First-principles data

At the DFT-PBEsol level, the (101) surface of tetragonal Hf-Ni-Al compound Hf$_4$NiAl [P4/mcc] (slab thickness = 6.1 Å) shows a density of states within about 0.2 eV of the Fermi level of 1.235 states/eV per atom.
According to r2SCAN+SOC, the (001) surface of monoclinic barium silver germanide (Ba$_4$AgGe) [C2/c] (slab thickness = 12.3 Å) has a density of states within about 0.2 eV of the Fermi level of 0.967 states/eV per atom.
According to DFT-HSE06, the (001) surface of Au2Cu3 [Immm] (14.6 Å film) has a density of states within about 0.2 eV of the Fermi level of 0.228 states/eV per atom.
According to SG4, rhombohedral Sn$_4$SbP$_2$ [R-3m] has a density of states within about 0.2 eV of the Fermi level of 0.374 states/eV per atom.